Compound; Theory; Result
ZrGeTe4(010)/Si(100) interface, fit 2; r2SCAN+rVV10; shortest interatomic distance across the interface 2.53 Å
Cu(110)/In2O3(110) interface; r2SCAN+rVV10; "shortest interatomic distance across the interface 1.93 Å; interfacial dipole shift 0.148 eV"